hexagonal Ta₂GaC(0001)/cubic CdTe(110) interface; r2SCAN+rVV10 (remark: this method failed a lab check: work of separation); work per unit area to separate the interface into two free surfaces: 2.09 J/m²
orthorhombic BaI₂(100)/orthorhombic Bi₂TeO₆(010) interface, coincidence cell 2; r2SCAN+rVV10; work per unit area to separate the interface into two free surfaces: 0.809 J/m²; shortest interatomic distance across the interface: 2.76 Å; interfacial dipole: 0.400 eV
P42/mnm MgSb2O6(100) on P42/mnm TiO2(100); r2SCAN+rVV10; work per unit area to separate the interface into two free surfaces: 2.85 J/m²; shortest interatomic distance across the interface: 1.91 Å; interfacial dipole: 0.825 eV
P2/c LuTaO4(11-1) on I4/mmm Ca4Bi2O(001); r2SCAN+rVV10; work per unit area to separate the interface into two free surfaces: 0.703 J/m²; shortest interatomic distance across the interface: 2.29 Å; interfacial dipole: -0.129 eV
Fm-3m CaTe(100) on Pmn21 Cu2MgSiS4(010); r2SCAN+rVV10; work per unit area to separate the interface into two free surfaces: 0.362 J/m²; shortest interatomic distance across the interface: 2.63 Å; interfacial dipole: -0.356 eV
monoclinic SrSiO₃(10-1)/rhombohedral Bi₂Te₂Se(0001) interface; r2SCAN+rVV10; work per unit area to separate the interface into two free surfaces: 0.276 J/m²; shortest interatomic distance across the interface: 2.97 Å; interfacial dipole: 0.122 eV
stack of two TaNi₂TeSe monolayers; r2SCAN+rVV10 (remark: this method failed a lab check: work of separation); energy per unit area required to separate the layers: 0.363 J/m²
orthorhombic SrCO₃(100)/tetragonal Ba₂TiSi₂O₈(100) interface; r2SCAN+rVV10; work per unit area to separate the interface into two free surfaces: 1.09 J/m²; shortest interatomic distance across the interface: 2.14 Å; interfacial dipole: 0.433 eV
TiN(001)/tetragonal zirconia-structured ZrO₂(101) stack; r2SCAN+rVV10 (remark: this method failed a lab check: a work of adhesion's change between two substrates); reversible work per unit area to separate the interface into two free surfaces: 1.49 J/m²; Wad (capped at 2γ_metal): 1.49 J/m²; wetting angle θ: 99.3 degrees
hexagonal BaAgP(0001)/rhombohedral Bi₂Te₂Se(0001) interface; r2SCAN+rVV10; work per unit area to separate the interface into two free surfaces: 0.759 J/m²; shortest interatomic distance across the interface: 3.58 Å; interfacial dipole: -2.16 eV
hexagonal Cd(0001)/rock-salt MgO(100) interface; r2SCAN+rVV10 (remark: this method failed a lab check: work of separation); work per unit area to separate the interface into two free surfaces: 0.509 J/m²
rhombohedral PdCoO₂(0001)/monoclinic ScTaO₄(110) interface; r2SCAN+rVV10 (remark: this method failed a lab check: work of separation); work per unit area to separate the interface into two free surfaces: 1.83 J/m²
fcc Cu(111)/orthorhombic Rb₂P₃(111) interface; r2SCAN+rVV10 (remark: this method failed a lab check: work of separation); work per unit area to separate the interface into two free surfaces: 0.764 J/m²
Pm-3m ScAl3(100) on Fm-3m TiN(100); r2SCAN+rVV10; work per unit area to separate the interface into two free surfaces: 1.42 J/m²; shortest interatomic distance across the interface: 2.12 Å; contact potential difference V_CPD: 0.895 eV
fcc Al(100)/rutile RuO₂(110) interface; r2SCAN+rVV10; work per unit area to separate the interface into two free surfaces: 3.33 J/m²; shortest interatomic distance across the interface: 1.76 Å; contact potential difference V_CPD: -1.14 eV
Ru(0001)/MgAl₂O₄(001) stack; r2SCAN+rVV10 (remark: this method failed a lab check: a work of adhesion's change between two substrates); reversible work per unit area to separate the interface into two free surfaces: 0.940 J/m²; Wad (capped at 2γ_metal): 0.939 J/m²; wetting angle θ: 135 degrees